DFT results

Crystal, Case, Functional, Remark, Result
"fluorinated monoclinic HfO2(-111), with 18.3 F per nm²", "surface Hf atom (bonded to 4 F and O, and to C of the adsorbate; 0.2 Å below the adsorbate-free surface's top heavy atom) beside reacted InMe3 (split into C2H6In (on F) and CH3 (on Hf)), coverage 0.76 per nm²", r2SCAN ΔSCF on r2SCAN+rVV10 geometries, "its lab check passed, but had no case like this; the surface is metastable, as it has a lower form; other products may be lower; less sure for a transition metal in a compound", XPS chemical shift of Hf 4f7/2 from the substrate component 0.59 eV; initial-state Hf 4f7/2 chemical shift referenced to the substrate signal -0.04 eV; final-state contribution to the Hf 4f7/2 core-level shift relative to the substrate peak 0.63 eV
OH-terminated α-cristobalite SiO2(101) bearing 4.9 single Si–OH groups per square nanometer, "Hf atom (in Cl3H2HfO3Ti; bonded to 3 O, and to 2 O of the surface) of the adsorbed product of the step Hf-O-H* + TiCl4 → Hf-O-TiCl3* + HCl (earlier: HfCl4 binds at O-H and loses Cl as HCl, then H2O replaces the grafted group's Cl with OH, releasing HCl (three times)), coverage = 0.61/nm2", PBEsol ΔSCF on r2SCAN+rVV10 geometries, not checked against measurements; the product may have lower forms; less sure for a transition metal in a compound, XPS chemical shift of Hf 4f7/2 vs. Hf bonded to 4 Cl in HfCl4(g) -1.12 eV